Calculated properties

When ordered ZnCl<sub>1.5</sub>Br<sub>0.5</sub> (Pmm2) is calculated with r2SCAN+D3(BJ) (remark: without LO-TO splitting), the top zone-centre optical mode is 303 cm^-1. We ran PET-OMat-S (machine-learned potential) on chalcopyrite CuBSe2 (I-42d) (-4.5% biaxial strain in the (100) plane) (remark: without LO-TO splitting) and found that its top zone-centre optical mode is 604 cm^-1. When ScIn2AlN4 (Cmmm) (at 6 GPa) is calculated with r2SCAN, the computed energy band gap is 1.72 eV. We ran rMGGAC on Na2SiS3 (Cmc21) (on the lattice of Ag2SiS3) and found that its computed minimum direct band gap is 3.991 eV. We ran r2SCAN on Pd<sub>5</sub>In<sub>2</sub>Cu (I4/mmm) (remark: doubtful) and found that its density of states N(E) averaged over approximately E<sub>F</sub> ± 0.2 eV is 0.363 states/eV per atom. When InGa<sub>5</sub>Te<sub>3</sub>Se<sub>3</sub> (Cm) is calculated with rVV10, the m<sub>h</sub>* (harmonic average over directions) is 0.192 mₑ, the Voigt–Reuss–Hill shear modulus is 14.90 GPa, the VRH Young's modulus is 37.56 GPa and the VRH Poisson's ratio is 0.261. Measurements on unstrained MnCu2Al (Heusler, Fm-3m) find an ordered moment of 4 μB (for Mn). We ran TM on MnCu<sub>2</sub>Al (Fm-3m) (fixed MnNi<sub>2</sub>Al cell) and found that its density of states N(E) averaged over approximately E<sub>F</sub> ± 0.2 eV is 0.318 states/eV per atom, its Fermi velocity averaged over the Fermi surface is 7.591 10⁵ m/s, its DOS spin polarization near E<sub>F</sub> is 1.82 % and its max. atomic spin moment m<sub>s</sub> is 3.314 Bohr magnetons. When ScZr<sub>3</sub> (P4/mmm) (fixed YZr<sub>3</sub> cell) is calculated with PET-OMat-S (machine-learned potential) (remark: without LO-TO splitting), the top zone-centre optical mode is 138 cm^-1.